According to r2SCAN+rVV10, Bi2RhSr in Cmcm has a hyperbolic spectral bandwidth Δ(ħω) of 0.00 eV and an interband ε2 averaged over 800–2500 nm of 30.